Computed values

| crystal | space group | functional | remark | magnetization M [μB per atom] |
|---|---|---|---|---|
| CoPd2ZrO6 | Cmmm | r2SCAN+U | - | 0.00 |
| orthorhombic praseodymium yttrium hydride PrY$_{2}$H$_{6}$ | Immm | r2SCANh | 4f moments left out | 0.00 |
| tetragonal magnesium telluride (MgTe) | I4$_{1}$md | r2SCAN+rVV10 | - | 0.00 |
| monoclinic strontium yttrium antimonide Sr$_{3}$Y$_{2}$Sb$_{4}$ | C2/c | DFT (r2SCAN) | - | 0.00 |